DFT results

| Compound | Case | Theory | Remark | Result |
|---|---|---|---|---|
| thermal ALD of Al3Ti on Al-terminated Al3Ti(110) from TiF4, then AlCl3, then H2 | doses: 10 Pa for 2 s then 100 Pa for 10 s then 100 Pa for 10 s, with 5 s purges | a mean-field microkinetic model on rev-vdW-DF2 (worse than guessing on published processes) | this model missed its lab check; saturation is unsure, as dense layers rebuild the surface; no growth of Al3Ti, with solid AlF3 favoured; that may be false, as this functional puts deposition too far uphill | net Al growth per cycle (100 °C) 0.00 atoms/nm²; net Ti growth per cycle (100 °C) 0.00 atoms/nm² |
| CoAl film grown by thermal ALD from sequential Co(CO)3(NO) and Al(CH3)3 exposures, in that order, on Al/Co-terminated CoAl(110) | doses: 10 Pa for 2 s then 100 Pa for 10 s, with 5 s purges | a mean-field microkinetic model on rev-vdW-DF2 (worse than guessing on published processes) | this model missed its lab check; growth from the precursor alone may be false; the model has no sink for the precursor's carbon, so any that stays limits growth; saturation is unsure, as dense layers rebuild the surface; no growth of CoAl, with solid C favoured; that may be false, as this functional puts deposition too far uphill; a gap in growth may be false, as a full layer can jam in the model | net Al growth per cycle (300 °C) 0.00 atoms/nm²; net Co growth per cycle (300 °C) 0.00 atoms/nm² |
| thermal ALD of RuAl on Al-terminated RuAl(100) from Ru(dmbd)(CO)3, then AlH3(N(CH3)3) | doses: 10 Pa for 2 s then 100 Pa for 10 s, with 5 s purges, dmbd: 2,3-dimethylbutadiene | a mean-field microkinetic model on RPBE//rev-vdW-DF2 (worse than guessing on published processes) | this model missed its lab check; growth from the precursor alone may be false; the model has no sink for the precursor's carbon, so any that stays limits growth; some by-products' volatility is assumed; no growth of RuAl; that may be false, as this functional puts deposition too far uphill; not yet steady | net Al growth per cycle (100 °C) 0.00 atoms/nm²; net Ru growth per cycle (100 °C) 0.00 atoms/nm² |